| crystal | symmetry | theory | remark | spin polarisation of a current along its best direction [%] | largest altermagnetic splitting [eV] | mean altermagnetic splitting [eV] |
|---|---|---|---|---|---|---|
| hexagonal VI3 | No. 193 | r²SCAN+U+rVV10 | not an altermagnet | 0.00 | 0.00 | 0.000 |